First-principles data

At the r²SCAN level, Ca₂AgZn₂ (#15) shows an interband ε_2 at 0.5 eV of 102, an interband ε_2 at 0.75 eV of 50, an interband ε_2 at 1 eV of 34, an interband ε_2 at 1.25 eV of 27, an interband ε_2 at 1.5 eV of 17 and an interband ε_2 at 2 eV of 8.9.